## mono-Br-terminated Ge(111), one Br per top-layer Ge, etch step (*Ge)3GeBr + H2O(g) → (*Ge)3Ge(OH) + HBr(g) (H2O replacing Br), 1.25 nm² cell
ωB97M-V//r²SCAN+rVV10 with a CCSD(T) cluster correction results
remark: r2SCAN+rVV10 missed its lab check on barriers
activation energy from the adsorbed state: 1.47 eV
transition-state energy relative to the separated reactants: 1.33 eV
reverse barrier from the adsorbed products: 0.90 eV
Ea,overall (largest rise from any state to a later one, incl. desorption): 1.47 eV

## α-cristobalite SiO2(101) with single silanols (one OH per surface Si) at 4.9 per nm², reaction O-Cu(hfac)* + HCOOH → O-Cu(O2CH)* + Hhfac (co-reactant's ligand exchange; following O-H* + Cu(hfac)2 → O-Cu(hfac)* + Hhfac; the grafted Cu is bonded to one O of the surface), 1.63 nm² cell
HSE06-D3(BJ)//r²SCAN+rVV10 results
remark: r2SCAN+rVV10 missed its lab check on barriers; a higher saddle may lie on the way; the saddle may be that of another motion
activation barrier, largest rise from a minimum to a saddle: 1.09 eV
transition-state energy relative to the separated reactants: -0.07 eV
reverse activation energy, taken as the largest rise from a minimum to a saddle point: 0.08 eV
Ea,overall incl. desorption (largest energy increase from any state to a later one): 1.96 eV

## H-terminated Si(110) except at the reaction site, reaction Cl* + H* → HCl(g) (recombinative desorption) at two top atoms that face each other across a trough (Si-Cl and Si-H), 1.25 nm² cell
RPBE//r²SCAN+rVV10 results
remark: r2SCAN+rVV10 missed its lab check on barriers
reaction barrier: 2.71 eV
reverse barrier from the adsorbed products: 0.10 eV
Ea,overall incl. desorption (largest energy increase from any state to a later one): 2.71 eV